Calculated properties

the L10 FePt (102) surface (P4/mmm) was studied in DFT (r2SCAN), where its surface energy equals 2.23 J/m^2. Within r2SCAN+rVV10, the Bi24PdTe23Se24 (01-1) surface (P1) is found to have a surface energy of 0.38 J/m^2. the wurtz-stannite Cu2MgSiSe4 (010) surface was studied in r2SCAN+rVV10, where its surface energy equals 0.34 J/m^2. the Ti2CrRh (210) surface (P4/mmm) was studied in DFT (r2SCAN), where its surface energy equals 2.50 J/m^2. the Zn8Ge4Si4BiP15 (1-10) surface (P1) was studied in DFT (r2SCAN) (remark: may be polar), where its surface energy equals 0.90 J/m^2. Within r2SCAN+rVV10, the Sn3SbSe6 (10-3) surface (P21/m) is found to have a surface energy of 0.25 J/m^2. Within DFT (r2SCAN), the Rh2O3(II)-type Ga2O3 (001) surface is found to have a surface energy of 1.45 J/m^2. Within DFT (r2SCAN), the La17LuSc6O36 (10-2) surface (P1) is found to have a surface energy of 1.13 J/m^2. Within DFT (r2SCAN), the Cu2AlSe3 (010) surface (Cc) is found to have a surface energy of 0.47 J/m^2. Within RPBE, the PtCd2In (10-13) surface (P63/mmc) (remark: perhaps lowered by a distortion) is found to have a surface energy of 0.60 J/m^2. Within r2SCAN+rVV10, the PrCuGe2 (111) surface (Cmcm) is found to have a surface energy of 1.17 J/m^2. The (102) surface of ZnPt7(SO4)8 (P-1) was studied in DFT (r2SCAN) (remark: may be polar), where its surface energy equals 0.70 J/m^2.